Calculated properties

Calculations on a Zn atom (neighbours O at 1.86, 1.88 and 1.89 Å; nearest metal Zn at 3.09 Å; 2.22 Å from the defect) at an O vacancy (charge +2; the missing O was bonded to 1 Ga and 2 Zn; nearest metals Zn at 2.2 Å, Zn at 2.4 Å, Ga at 2.5 Å, Ga at 2.7 Å and Ga at 2.7 Å) in InGaZnO₄ (amorphous, quench rate = 270 K/ps) with r2SCAN (remark: such values missed their lab check; a learned potential made the glass; includes a lasting rearrangement of the glass) yield a C_Q(⁶⁷Zn) of 59.6 MHz and an asymmetry parameter of the nuclear quadrupole interaction of 0.06.